DFT results

SnC (space group P6$_3$mc, hexagonal), -1.6% uniaxial strain along [1-100]
functional: DFT-PBEsol
energy relative to the unstrained cell: 3.156 meV/atom
uniaxial stress, positive in tension: -3.777 GPa

B1 KF, +2.4% biaxial strain in the (111) plane
functional: PBEsol+D3(BJ)
energy relative to the unstrained cell: 3.537 meV/atom
mean in-plane stress, positive in tension: 1.274 GPa

ZnInAlO$_4$ (space group Imma, orthorhombic), -4.5% uniaxial strain along [010], other dimensions held
functional: DFT-PBEsol
energy relative to the unstrained cell: 20.79 meV/atom
uniaxial stress, positive in tension: -13.80 GPa

Mo2SSe3, sheet, +0.8% uniaxial strain along a shortest lattice vector
functional: DFT-PBE
energy relative to the unstrained cell: 0.623 meV/atom
uniaxial stress, positive in tension: 0.836 N/m

Ni$_4$SiGe$_3$ (space group Cm, monoclinic), -1.6% uniaxial strain along [100]
functional: PET-OMat-S (machine-learned potential)
energy relative to the unstrained cell: 1.476 meV/atom
uniaxial stress, positive in tension: -2.181 GPa

AuCuGe$_2$ (space group P-3m1, trigonal), +2% biaxial strain in the (10-10) plane, other dimensions held
functional: PET-MAD-S 1.6 (machine-learned potential)
energy relative to the unstrained cell: 9.947 meV/atom
mean in-plane stress, positive in tension: 4.308 GPa

Zn$_3$InAlO$_6$ (space group R3m, rhombohedral), -1% biaxial strain in the (0001) plane
functional: PET-OMat-S (machine-learned potential)
energy relative to the unstrained cell: 1.831 meV/atom
mean in-plane stress, positive in tension: -2.518 GPa

Nb3ZrCN3 (space group Pm), +2.4% biaxial strain in the (001) plane
functional: CHGNet 0.3.0 (machine-learned potential)
energy relative to the unstrained cell: 13.14 meV/atom
mean in-plane stress, positive in tension: 7.519 GPa

MgZnO$_2$ (space group P3m1, trigonal), +1.5% biaxial strain in the (0001) plane, other dimensions held
functional: DFT-PBEsol
energy relative to the unstrained cell: 5.380 meV/atom
mean in-plane stress, positive in tension: 4.430 GPa

TaMo (space group Cmmm), +0.8% biaxial strain in the (001) plane
functional: EAM (force field)
energy relative to the unstrained cell: 2.407 meV/atom
mean in-plane stress, positive in tension: 2.854 GPa

Ba$_2$SrPbO (space group P4/mmm, tetragonal), +3.6% biaxial strain in the (001) plane
functional: PET-MAD-S 1.6 (machine-learned potential)
energy relative to the unstrained cell: 18.07 meV/atom
mean in-plane stress, positive in tension: 2.392 GPa

Al$_2$InGa$_3$Sb$_6$ (space group P31m, trigonal), +2.4% biaxial strain in the (0001) plane, other dimensions held
functional: DFT-PBEsol
energy relative to the unstrained cell: 12.30 meV/atom
mean in-plane stress, positive in tension: 2.676 GPa